Computed values

When NaSr2RbCl6 (R3) is calculated with DFT-r2SCAN (remark: without LO-TO splitting), the highest zone-center phonon is 235 cm-1.
We ran DFT-r2SCAN on RbYS2 (R-3m) (remark: without LO-TO splitting) and found that its highest zone-center phonon is 273 cm-1.
When Ta5Zr (Cmmm) is calculated with DFT-PBEsol (remark: without LO-TO splitting), the highest zone-center phonon is 180 cm-1.
When Fe2Pd (Fd-3m) is calculated with DFT-r2SCAN (remark: without LO-TO splitting), the highest zone-center phonon is 420 cm-1.
We ran r2SCAN+D4 on Ga2Al2PAs3 (Fmm2) ((001) in-plane biaxial strain of +1.5%) (remark: without LO-TO splitting) and found that its highest zone-center phonon is 414 cm-1.
When HgPb3STe3 (R3m) is calculated with DFT-r2SCAN (remark: without LO-TO splitting), the highest zone-center phonon is 186 cm-1.
When Sn2GeSiO8 (Cmmm) is calculated with PET-MAD-S 1.6+D3(BJ) (machine-learned potential) (remark: without LO-TO splitting), the highest zone-center phonon is 839 cm-1.
When LaWF6 (Fm-3m) (on the lattice of ScWF6) is calculated with DFT-HSE06 (remark: doubtful: the result may have an error that comes from the set-up or the analysis; without LO-TO splitting), the highest zone-center phonon is 729 cm-1.